At the PBEsol level, Ta₉Cu in #65 (1.5 GPa) shows a volume per atom of 17.0 A^3/atom.
According to MACE-MPA-0 (machine-learned potential), HfPt₆Ag in #65 (ordered P4/mmm structure) has a volume per atom of 16.2 A^3/atom.